## [TiF$_{4}$(OH)(H$_{2}$O)]²⁻ anion in water, octahedral, spin multiplicity 2
B3LYP-D4/C-PCM with 12 explicit outer waters results
mean bond length from Ti to F: 1.984 Å
mean bond length from Ti to hydroxide: 2.007 Å
mean bond length from Ti to water: 2.293 Å
number of hydrogen bonds donated to the outer waters: 3
number of hydrogen bonds accepted from the outer waters: 9